First-principles data

According to vdW-DF2, an enolic acetylacetone molecule adsorbed on a clean ZrN(100) slab (0.73 intact molecules per nm²) has a min. d(O–Zr), adsorbate O to surface Zr of 2.14 Å.

At the r²SCAN ΔSCF level, an O atom (of a hydroxyl; neighbours Zn at 1.99 Å (which has 4 O), Zn at 1.99 Å (4 O), In at 2.49 Å (4 O); H at 0.971 Å; 0.97 Å from the defect) at interstitial H (charge -1; as a hydroxyl; nearest metals Zn at 2.4 Å, Zn at 2.4 Å, In at 2.6 Å, In at 2.7 Å and Ga at 3.1 Å) in amorphous In-Ga-Zn oxide (In:Ga:Zn = 5:1:6) (remark: a learned potential made the glass; it may ionize in a larger cell; metals trap two of the electrons, and in HSE06 such forms are almost never as stable as charge +1; without the cell's charged background, about 0.2 eV higher per unit of positive charge) shows an O 1s XPS binding energy shift vs. the mean over O atoms in the defect-free film of 1.54 eV.

According to r²SCAN-D4/SMD//B3LYP-D4, the wet-etch step in which aqueous OH⁻ breaks the Si-O bond of the SiO2 cluster model Si(OSiH3)F2-OSiH3 (extra explicit waters: 4, etchant: 1 M, mechanism: associative) (remark: this method missed its lab check) has a ΔG of the reactant complex vs. separated reactants (25 °C) of 27.2 kJ/mol, a relative Gibbs energy of TS1 (Si-O bond forming and H transfer, 25 °C, separated reactants taken as zero) of 29.2 kJ/mol, a Gibbs free energy of the intermediate (adduct) relative to the separated reactants at 25 °C of -50.2 kJ/mol, a free energy of the second transition state (Si–O bond breaking) relative to the isolated reactants at 25 °C of 6.9 kJ/mol and a G_rel of the product complex (25 °C, reference: infinitely separated reactants) of -43.4 kJ/mol.

At the r²SCAN on r²SCAN+rVV10 geometries level, an O atom (bonded to Ru, and to As and Ga of the surface) of intact adsorbed RuO4 on clean GaAs(110) (at a coverage of 0.74/nm²) (remark: partly dissociated, with a bond stretched by over 18%; a bond of the surface opens; less sure, as electrons probably drifted into a level that the hole pulls down) shows a Q_Bader of O (final state, incl. core-hole charge) of -0.72 e and an increase in the adsorbate's Bader electron population with the core hole (an overestimate of the charge transfer) of 0.58.

According to r²SCAN ΔSCF, an In atom (neighbours O at 2.04, 2.05, 2.10, 2.16 and 2.35 Å; nearest metal In at 3.07 Å; 2.32 Å from the defect) at interstitial H (charge +1; as a hydroxyl; nearest metals In at 2.3 Å, Ga at 2.4 Å, Ga at 2.7 Å, In at 3.0 Å and In at 3.2 Å) in a-InGaO (In:Ga = 2:1) (remark: not checked against measurements; a learned potential made the glass; without the cell's charged background, about 0.2 eV higher per unit of positive charge) has an In 3d XPS binding energy shift vs. the mean over In atoms in the defect-free film of -0.03 eV.

At the ωB97X-D3(BJ) level, the transition state of the gas-phase oxidative addition Ir(hfac)(CO)2 + CH3OH → IrH(CH3O)(hfac)(CO)2 (singlet path; hfac: hexafluoroacetylacetonate) shows a breaking O–H bond length of 1.38 Å, a Mayer bond order (MBO) of the O–H bond being broken of 0.35, a length of the forming Ir–O bond of 2.06 Å, a Mayer bond index for the forming Ir-O bond of 0.53, a length of the forming Ir–H bond of 1.65 Å and a Mayer bond index for the forming Ir-H bond of 0.61.

At the rev-vdW-DF2 level, the reaction RhF6* → RhF5* + F* on Si-terminated MnP-type RhSi(011) (axes b < a < c) precovered with 10.1 F per nm² (periodic surface cell of 1.58 square nanometres) (remark: this method missed its lab check on clean surfaces' barriers; the layer has a lower arrangement that the search missed; the saddle has no imaginary mode on a rigid slab; a structure isn't fully relaxed; the surface itself rearranges; the layer rearranges into a higher form than its reference, and a lower one may exist; may include a further rebuilding of the surface) shows an E_TS(covered) − E_TS(clean), both relative to the gas phase of 0.98 eV.

At the r²SCAN with HSE06 band edges level, Mn on Sr's site in Aurivillius-phase SrBi2Ta2O9 [Cmc21] (remark: the carriers may be the host's own; a charge may not be stable; a further charge may be stable; this method missed its lab check) shows a highest thermodynamically stable charge state of 4 e.

At the rev-vdW-DF2 + harmonic transition-state theory level, O out-diffusion at the Pt(111) surface (subsurface (up to 2.15 Å deep) → surface, most stable site of each, for the weakest-bound O at 4.2 atoms/nm² (2/cell), others still adsorbed) (remark: not checked against measurements) shows a log₁₀ k (T = 200 °C, k in s⁻¹) of 11.4, a log₁₀ k (T = 300 °C, k in s⁻¹) of 11.7 and a log₁₀ k (T = 400 °C, k in s⁻¹) of 11.9.

According to LAK on r²SCAN geometries, a Ga atom (bonded to 4 O; 3.85 Å from the defect) (the higher in coupling of 2 such) at an O vacancy (charge +2; the missing O was bonded to 1 Ga and 3 Zn; nearest metals Ga at 2.1 Å, Zn at 2.7 Å, Zn at 2.8 Å, Zn at 2.9 Å and Ga at 3.2 Å) in a-GaZnO (Ga:Zn = 1:1) (remark: such values missed their lab check; a learned potential made the glass; includes a lasting rearrangement of the glass) has a NQCC C_Q for Ga-71 of 18.0 MHz.

According to HSE06 hybrid DFT, O interstitial near the m-HfO2(001)/a-SiO2 interface (0.3 Å into the monoclinic HfO2 from interface 2, bonded to 2 Si at charge +2, bonded to 2 Si at charge -2) (remark: one site in one model; the defect moves or rebonds away from this site; this method missed its lab check) has a 17O isotropic hyperfine interaction at the main spin-bearing atom, charge state -1 of -45.9 MHz.

At the ωB97X-D3(BJ) level, gaseous Cr(CO)5(CNMe)⁻ (doublet, in loosely held pieces, anion of: pentacarbonyl(methyl isocyanide)chromium) shows a zero-point vibrational energy (ZPVE) of 2.391 eV.

According to r²SCAN+rVV10, the reaction HfH2* + F* + SiH4(g) → HfH3* + SiH3F(g) at a top Hf atom (originally bonded to 6 F) on HfF4(-111) (1.78 nm² cell) (remark: not checked against measurements) has a reaction energy of ligand uptake of 0.92 eV.

At the r²SCAN + T-matrix and Boltzmann transport level, an Al dopant on a Si site in beta-Si3N4 [P63/m] (charge q = 0, spin moment 1 μ_B, orientationally averaged) (remark: this method missed its lab check; leaves out scattering by the defect's spin or reorientation; this method makes the pure crystal's conductivity far too high; sensitive to a small gap between the defect's levels) shows a κ_L at 300 K with 1 × 10¹⁷ defects/cm³ of 205 W/m·K, a 300 K lattice thermal conductivity at a defect density of 1E18 cm-3 of 203 W/m·K, a phonon contribution to the thermal conductivity at 300 K with 1 × 10¹⁹ defects per cm³ of 187 W/m·K, a lattice thermal conductivity at 300 K for a defect concentration of 1 × 10²⁰ cm⁻³ of 124 W/m·K and a phononic thermal conductivity at 300 K with 1 × 10²¹ defects per cubic centimetre of 51.2 W/m·K.

According to r²SCAN+rVV10, the band of the O-H stretch of OH bonded to Ga (one mode per cell) at the reacting site before the step O-H* + TiCl4 → O-TiCl3* + HCl on amorphous InGaZnO4 with 6.9 OH/nm² (slab model with a cell area of 1.2 nm²) (remark: not checked against measurements; one small patch, and a learned potential made the glass) has an IR intensity per cell with the field normal to the surface of 7.9 km/mol.

According to r2SCAN meta-GGA, an O atom (bonded to 1 In and 3 Zn; 3.32 Å from the defect) at an O vacancy with one H 2.6 Å away (charge -1; as H on metal; the missing O was bonded to 2 In and 1 Zn; the metals nearest to the vacant site are Zn at 1.7 Å, In at 1.7 Å, In at 1.9 Å, In at 3.2 Å and Zn at 3.7 Å) in a-InZnO (In:Zn = 1:2) (remark: not checked against measurements; a learned potential made the glass; metals trap two of the electrons, and in HSE06 such forms are almost never as stable as charge +1; without the cell's charged background, about 0.2 eV higher per unit of positive charge; with the core hole its sign may differ) has an initial-state O 1s core-level binding energy shift relative to the O average in the defect-free film of 0.27 eV and an O 1s binding energy shift in the initial-state approximation, relative to the same atom without the defect of 0.11 eV.

According to PBE0-D3(BJ)//ωB97X-D3(BJ), the product complex of the gas-phase protolysis Ir(EtCp)(CO)2 + N2H4 → Ir(NH2NH)(CO)2 + EtCpH (singlet; EtCpH: 1-ethylcyclopentadiene) (remark: not checked against measurements) has a ΔH(298 K) relative to separated reactants of 51.5 kJ/mol.

At the r²SCAN+rVV10 level, the band of the wag of NH2 bonded to Ge (mixed with the Ge-N stretch of NH2 bonded to Ge; one mode per cell) at the reacting site after the step NH3(g) → NH2* + H* (at neighbouring atoms of two dimers in one row (bare Ge and bare Ge)) on bare Si(001)-2×1 (slab model with a cell area of 2.4 nm²) (remark: not checked against measurements; the product may have lower forms) shows an IR intensity per cell with the field normal to the surface of 3.3 km/mol.

According to r²SCAN+rVV10//rev-vdW-DF2, the reaction Mo(CH2CHCH2)Cp(CO)2* → Mo(CH2CHCH2)(CO)2* + (Cp)* on Mo(321) precovered with 1.8 CH2CHCH2 per nm² (periodic surface cell of 1.67 square nanometres) (remark: the same calculation in rev-vdW-DF2 missed its lab check on clean surfaces' barriers; the layer rearranges into a higher form than its reference, and a lower one may exist; an adsorbate's ring lies on the surface, and has nearly left its metal; the search may have missed a lower arrangement of the layer) has an energy barrier for the surface reaction from the adsorbed initial state of 0.69 eV.

According to optB88-vdW//rev-vdW-DF2, the reaction SiH2Cl2* → SiHCl2* + H* on Co/Si-terminated CoSi(100) precovered with 1.9 (EtCp) per nm² (1.56 nm² cell) (remark: not checked against measurements; it may split as it lands) has a reaction energy at infinite separation of the adsorbed species of 0.26 eV.

According to r²SCAN+rVV10, the band of the bend of OH bonded to Hf and O (the higher in wavenumber of 2 such; one mode per cell) at the reacting site after the step O-HfCl3* + H2O2 → O-HfCl2(OOH)* + HCl (earlier: HfCl4 binds at O-H and loses Cl as HCl) on alpha-cristobalite SiO2 (101) surface carrying 4.9 × 10¹⁴ single silanols/cm² (slab model with a cell area of 1.6 nm²) (remark: not checked against measurements; the product may have lower forms) has an IR intensity per cell with the field normal to the surface of 14 km/mol.

According to r²SCAN on HSE06 geometries, a Mg dopant on a Si site paired with a P dopant on a Si site in 4H-SiC (4H polytype, charge 0, spin 1/2, on the quasi-cubic site of Si and the quasi-cubic site of Si, about C1 symmetry, nucleus: C with 3 Si at 1.85 to 1.87 Å and 1 Mg at 2.19 Å, with the most spin) has a site spin magnetisation (Voronoi-cell integration) of 0.507 electrons.

At the optB86b-vdW on r²SCAN geometries level, Co diffusion by exchange with a vacancy in cubic Mo3Al [Pm-3n] (occupying the Mo lattice site, associated with a missing Mo atom) (remark: the same calculation in r2SCAN missed its lab check; an upper bound) shows a diffusion activation energy at constant vacancy concentration of 2.42 eV.

At the LAK on r²SCAN geometries level, an O atom (bonded to 1 In and 2 Ga; 3.11 Å from the defect) at an O vacancy (charge +2; the missing O was bonded to 2 In, 1 Ga and 1 Zn; nearest metals In at 2.3 Å, In at 2.6 Å, Zn at 2.7 Å, Ga at 2.7 Å and In at 3.4 Å) in amorphous In-Ga-Zn oxide (In:Ga:Zn = 2:3:1) (remark: such values missed their lab check; a learned potential made the glass) shows a ¹⁷O quadrupole coupling constant (C_Q) of 4.55 MHz.